{"compound": "LiNbO3-type GeO₃Zn", "system": "(0001) in-plane biaxial strain of +1%", "method": "PET-MAD-S 1.6 (machine-learned potential)", "energy relative to the unstrained cell [meV/atom]": 2.956, "mean in-plane stress, positive in tension [GPa]": 4.907}
{"compound": "GeSb₂Se₄", "system": "freestanding sheet, uniaxial strain ε_yy = +1%, y in-plane and ⊥ shortest lattice vector", "method": "rev-vdW-DF2", "energy relative to the unstrained cell [meV/atom]": 0.508, "uniaxial stress, positive in tension [N/m]": 0.836}
{"compound": "hexagonal Ge2Bi2Te5", "space_group": "P-3m1", "system": "-1% biaxial strain in the (0001) plane", "method": "LDA", "energy relative to the unstrained cell [meV/atom]": 1.593, "mean in-plane stress, positive in tension [GPa]": -0.863}
{"compound": "ordered Sn₀.₂₅Ge₀.₇₅", "space_group": "P3m1", "system": "under +3% shear between [11̄00] and [112̄0]", "method": "PET-MAD-S 1.6 (machine-learned potential)", "energy relative to the unstrained cell [meV/atom]": 2.037, "shear stress [GPa]": 0.869}
{"compound": "TiVO3", "space_group": "R3c", "system": "-2.4% biaxial strain in the (11-20) plane, other dimensions held", "method": "PET-OMat-S+D3(BJ) (machine-learned potential)", "energy relative to the unstrained cell [meV/atom]": 15.70, "mean in-plane stress, positive in tension [GPa]": -10.55}
{"compound": "rorisite (CaClF)", "system": "(100) in-plane biaxial strain of +1.2%", "method": "PET-MAD-S 1.6 (machine-learned potential)", "energy relative to the unstrained cell [meV/atom]": 1.352, "mean in-plane stress, positive in tension [GPa]": 1.035}
{"compound": "FeNi", "space_group": "P4/mmm", "system": "under +4.5% shear between [001] and [110]", "method": "MEAM (force field)", "energy relative to the unstrained cell [meV/atom]": 6.329, "shear stress [GPa]": 3.962}
{"compound": "ordered W₀.₂₅Mo₀.₇₅C", "space_group": "P6₃/mmc", "system": "(0001) in-plane biaxial strain of +2.4%", "method": "PET-OMAD-S (machine-learned potential)", "energy relative to the unstrained cell [meV/atom]": 22.74, "mean in-plane stress, positive in tension [GPa]": 14.20}
{"compound": "ordered Ge₀.₈₇₅Si₀.₁₂₅", "space_group": "Pmm2", "system": "(100) in-plane biaxial strain of +3%", "method": "LDA", "energy relative to the unstrained cell [meV/atom]": 20.57, "mean in-plane stress, positive in tension [GPa]": 4.715}
{"compound": "AlAs₆Ga₅", "space_group": "R3", "system": "(0001) in-plane biaxial strain of +3.6%", "method": "GFN1-xTB (tight binding)", "energy relative to the unstrained cell [meV/atom]": 21.77, "mean in-plane stress, positive in tension [GPa]": 3.870}
{"compound": "Co₃NiSi₈", "space_group": "C2/m", "system": "(001) in-plane biaxial strain of -1%", "method": "GFN1-xTB (tight binding)", "energy relative to the unstrained cell [meV/atom]": 1.372, "mean in-plane stress, positive in tension [GPa]": -1.582}
{"compound": "HfSSe", "space_group": "P3̄m1", "system": "(0001) in-plane biaxial strain of -1.5%", "method": "PBE+D3(BJ)", "energy relative to the unstrained cell [meV/atom]": 4.753, "mean in-plane stress, positive in tension [GPa]": -2.160}
{"compound": "GeSi₃TiZr", "space_group": "C2", "system": "(001) in-plane biaxial strain of +2%", "method": "SevenNet-0 (machine-learned potential)", "energy relative to the unstrained cell [meV/atom]": 9.466, "mean in-plane stress, positive in tension [GPa]": 4.531}
{"compound": "CaO₆SrTi₂", "space_group": "I4̄2m", "system": "(001) in-plane biaxial strain of -1.5%", "method": "optB88-vdW", "energy relative to the unstrained cell [meV/atom]": 5.400, "mean in-plane stress, positive in tension [GPa]": -4.836}
{"compound": "ordered Zr₀.₂₅Ti₀.₇₅O₂", "space_group": "C222", "system": "(010) in-plane biaxial strain of +1.5%", "method": "GFN1-xTB (tight binding)", "energy relative to the unstrained cell [meV/atom]": 2.982, "mean in-plane stress, positive in tension [GPa]": 2.926}
{"compound": "ordered HgS₀.₅Se₀.₅", "space_group": "P3m1", "system": "(0001) in-plane biaxial strain of -1%", "method": "GGA-PBE", "energy relative to the unstrained cell [meV/atom]": 1.466, "mean in-plane stress, positive in tension [GPa]": -0.805}
{"compound": "GeSi5", "space_group": "C2/m", "system": "-1.5% uniaxial strain along [001]", "method": "SCAN", "energy relative to the unstrained cell [meV/atom]": 3.204, "uniaxial stress, positive in tension [GPa]": -3.329}
{"compound": "Co₃Si₅Zn", "space_group": "P3m1", "system": "(0001) in-plane biaxial strain of +2.4%", "method": "GFN1-xTB (tight binding)", "energy relative to the unstrained cell [meV/atom]": 11.07, "mean in-plane stress, positive in tension [GPa]": 4.783}
{"compound": "AlGa₅N₄P₂", "space_group": "P3m1", "system": "(0001) in-plane biaxial strain of -4.5%", "method": "PET-MAD-S 1.6 (machine-learned potential)", "energy relative to the unstrained cell [meV/atom]": 48.02, "mean in-plane stress, positive in tension [GPa]": -13.19}
{"compound": "FeMn₂Ni", "space_group": "P4/mmm", "system": "(100) in-plane biaxial strain of +0.5%", "method": "MEAM (force field)", "energy relative to the unstrained cell [meV/atom]": 0.297, "mean in-plane stress, positive in tension [GPa]": 0.783}
{"compound": "ordered Hf₀.₂₅Ti₀.₇₅Si", "space_group": "Pm", "system": "+2% equibiaxial strain in (001), other strain components zero", "method": "MACE-MPA-0 (machine-learned potential)", "energy relative to the unstrained cell [meV/atom]": 13.22, "mean in-plane stress, positive in tension [GPa]": 6.596}
{"compound": "cubic perovskite CdCsF₃", "space_group": "Pm3̄m", "system": "+3% equibiaxial strain in (111), other strain components zero", "method": "GGA-PBE", "energy relative to the unstrained cell [meV/atom]": 11.58, "mean in-plane stress, positive in tension [GPa]": 3.089}
{"compound": "AlTaS4", "space_group": "Cmmm", "system": "-2% uniaxial strain along [100]", "method": "MACE-MPA-0 (machine-learned potential)", "energy relative to the unstrained cell [meV/atom]": 5.216, "uniaxial stress, positive in tension [GPa]": -4.123}
{"compound": "Ga₂O₅Si", "space_group": "Pnma", "system": "(010) in-plane biaxial strain of -1%", "method": "GGA-PBE", "energy relative to the unstrained cell [meV/atom]": 2.040, "mean in-plane stress, positive in tension [GPa]": -2.235}
{"compound": "O₄RuV", "space_group": "Cmmm", "system": "uniaxially strained by +2.4% along [001]", "method": "CHGNet 0.3.0 (machine-learned potential)", "remark": "doubtful: it relaxed to a cell whose proportions differ from the given one's by over 8%", "energy relative to the unstrained cell [meV/atom]": 3.422, "uniaxial stress, positive in tension [GPa]": 4.106}
{"compound": "BrCaCsI₂", "space_group": "Pmmm", "system": "(001) in-plane biaxial strain of +1%", "method": "LDA", "energy relative to the unstrained cell [meV/atom]": 1.112, "mean in-plane stress, positive in tension [GPa]": 0.477}
{"compound": "MoSe₃TeW", "space_group": "P3m1", "system": "uniaxially strained by -1.5% along [11̄00]", "method": "PET-OMat-S+D3(BJ) (machine-learned potential)", "energy relative to the unstrained cell [meV/atom]": 2.338, "uniaxial stress, positive in tension [GPa]": -2.389}
{"compound": "Ga2AsBr", "space_group": "R3m", "system": "+1% biaxial strain in the (0001) plane", "method": "LDA", "energy relative to the unstrained cell [meV/atom]": 1.354, "mean in-plane stress, positive in tension [GPa]": 0.809}
{"compound": "calomel (ClHg)", "system": "(100) in-plane biaxial strain of -1%", "method": "LDA", "energy relative to the unstrained cell [meV/atom]": 0.561, "mean in-plane stress, positive in tension [GPa]": -0.354}
{"compound": "rhombohedral Al₄C₃", "system": "(0001) in-plane biaxial strain of -0.8%", "method": "PET-OMat-S (machine-learned potential)", "energy relative to the unstrained cell [meV/atom]": 2.056, "mean in-plane stress, positive in tension [GPa]": -3.549}
{"compound": "Bi₂O₇Ru₂ pyrochlore", "system": "(001) in-plane biaxial strain of +1%", "method": "PET-OMat-S+D3(BJ) (machine-learned potential)", "energy relative to the unstrained cell [meV/atom]": 2.246, "mean in-plane stress, positive in tension [GPa]": 2.843}
{"compound": "TaGaP", "space_group": "P-62m", "system": "+1.5% uniaxial strain along [0001], other dimensions held", "method": "MACE-MPA-0 (machine-learned potential)", "energy relative to the unstrained cell [meV/atom]": 2.526, "uniaxial stress, positive in tension [GPa]": 3.356}